Simulation summary

At the HSE06 on r²SCAN geometries level, an O atom (bonded to 1 In, 1 Ga and 2 Zn; 2.80 Å from the defect) at an O vacancy (charge 0; the missing O was bonded to 2 Ga and 1 Zn; nearest metals Zn at 1.6 Å, Ga at 1.8 Å, Ga at 1.8 Å, Zn at 3.2 Å and In at 3.4 Å) in non-crystalline InGaZnO4 formed by cooling at 270 kelvin per picosecond (remark: such values missed their lab check; a learned potential made the glass) shows an oxygen-17 quadrupolar coupling C_Q of 2.68 MHz.
At the HSE06 on r²SCAN geometries level, an O atom (bonded to 3 In and 1 Zn; 2.57 Å from the defect) at interstitial H (charge +1; as a hydroxyl; nearest metals In at 2.6 Å, In at 2.6 Å, In at 2.7 Å, Ga at 2.8 Å and Ga at 2.9 Å) in a-InGaZnO (In:Ga:Zn = 3:1:2) (remark: such values missed their lab check; a learned potential made the glass; the sign means little, as η is near 1) shows an oxygen-17 quadrupolar coupling C_Q of 2.79 MHz.
According to HSE06 on r²SCAN geometries, an O atom (bonded to 2 In and 1 Ga at 1.87 to 2.48 Å) in amorphous In-Ga-Zn oxide (In:Ga:Zn = 1:3:2) (defect-free, quenched sample 1) (remark: such values missed their lab check; a learned potential made the glass) has an oxygen-17 quadrupolar coupling C_Q of 5.24 MHz.
At the r²SCAN with semicore states level, an O atom (bonded to 1 In, 1 Ga and 1 Zn at 1.78 to 2.10 Å) in a-InGaZnO (In:Ga:Zn = 1:1:2) (defect-free, quenched sample 5) (remark: such values missed their lab check; a learned potential made the glass; the sign means little, as η is near 1) shows an oxygen-17 quadrupolar coupling C_Q of 4.11 MHz.